Calculated properties

DFT (r2SCAN) gives HfBa₆O₈ in No. 225 a V/N of 21 Å^3/atom.
G₀W₀@r²SCAN gives W₂ScKO₈ in No. 164 a calculated direct–fundamental quasiparticle gap difference (G₀W₀, electron–hole interaction neglected) of 0.02 eV.
DFT (r2SCAN) gives La4Co2Sn5 in C2/m a median-to-maximum ratio of the plasma frequencies along the three principal axes of 0.77, a flat-surface solar absorptance of 49 %, a daylight transmittance at a film thickness of 200 nm of 0.00 %, a −ε1/ε2 at 555 nm of 0.00, a spectral reflectance at 555 nm of 49 % and a reflectance difference between polarizations at 555 nm of 8 points.
DFT (r2SCAN) predicts that NaLiGa2Si4O12 in C2 has a crystallographic density Dx of 3.81 g/cm^3, an E_hull (compound itself excluded from the hull) of 10 meV atom⁻¹ and a cohesive energy of 5.75 eV atom⁻¹.
DFT (r2SCAN) predicts that SnZrO₄(100) in No. 65 has a γ_surf of 1.1 J/m².
DFT (r2SCAN) predicts that CdSiAsP in No. 24 has a magnetic moment per atom of 0.0 μB per atom.
G₀W₀@r²SCAN (with r²SCAN's spin-orbit coupling added) gives Sn₂Mg₂As₃P in No. 5 a calculated smallest direct gap from G0W0 with spin-orbit coupling of 1.62 eV and a calculated minimum direct gap minus fundamental gap from G0W0 with spin-orbit coupling of 0.00 eV.
HSE06 with spin-orbit coupling predicts that SiS2 in P42/mnm (donors: 5, acceptors: 5, bias: 0.3, permittivity: 11.7) has a calculated Eg^dir − Eg of 0.00 eV and an electron density-of-states effective mass on the n side of 0.21 m_e.